Calculated properties

ZnInGaO4 (indium gallium zinc oxide) (space group R3m), Ga-site Mn, ordered structure, neutral charge state, 4 unpaired electrons, defect concentration 1×10²⁰ cm⁻³ by HSE06 (partly with r2SCAN force constants) + T-matrix and Boltzmann transport (remark: the same calculation in r2SCAN missed its lab check; leaves out scattering by the defect's spin or reorientation; the real, disordered material conducts heat much less well) => average phonon-defect scattering rate at 0.5 THz due to the mass difference only 0.00025 ns⁻¹, average phonon-defect scattering rate at 1 THz due to the mass difference only 0.0039 ns⁻¹, average phonon-defect scattering rate at 1.5 THz due to the mass difference only 0.022 ns⁻¹, average phonon-defect scattering rate at 2 THz due to the mass difference only 0.058 ns⁻¹, average phonon-defect scattering rate at 3 THz due to the mass difference only 0.090 ns⁻¹, average phonon-defect scattering rate at 4 THz due to the mass difference only 0.58 ns⁻¹